A Ga atom (bonded to 4 O; 3.01 Å from the defect) at an O vacancy holding one H (charge -1; as H on metal; the missing O was bonded to 4 In; nearest metals In at 1.9 Å, In at 2.0 Å, In at 2.5 Å, In at 2.7 Å and Ga at 3.6 Å) in low-density amorphous InGaZnO$_4$ (5.53 g/cm³) was studied in DFT-r2SCAN (remark: not checked against measurements; a learned potential made the glass; metals trap two of the electrons, and in HSE06 such forms are almost never as stable as charge +1; includes a lasting rearrangement of the glass; without the cell's charged background, about 0.2 eV higher per unit of positive charge; with the core hole its sign may differ), where its Ga 1s XPS binding energy shift (initial-state approximation) referenced to the mean of all Ga sites in the defect-free film equals -0.08 eV and its Ga 1s binding energy shift without final-state effects, relative to the same atom in the absence of the defect equals -0.19 eV.